Computed values

optB88-vdW gives a Vac_Ta[0] center in hexagonal TaWSe4 (P-6m2, No. 187) (24 atoms per supercell) a DOS near E_F (about ±0.4 eV) of 0.284 states/eV per atom.